Q: What does rev-vdW-DF2 give for the band of the O-H stretch of OH bonded to Si (2 modes per cell) at the reacting site before the step O-H* + Hf(MeCp)2Me(OMe) → O-Hf(MeCp)2(OMe)* + CH4 on α-cristobalite SiO$_2$(101) slab bearing 4.9 single silanols (≡Si-OH) per square nanometer of surface (1.6 nm² cell) (remark: such values missed their lab check in r2SCAN+rVV10)?
A: The intensity-weighted mean harmonic frequency is 3622 cm-1.

Task: estimate the rev-vdW-DF2 result for the band of the rock of CH3 bonded to O (4 modes per cell) at the reacting site after the step Si-H* + Si(nPr)(OMe)3 → Si-Si(nPr)(OMe)2* + MeOH on (2×1)-reconstructed Si(100) surface with each dimer atom capped by a single H (1.2 nm² cell) (remark: the product may have lower forms).
Answer: intensity-weighted mean harmonic frequency 1158 cm-1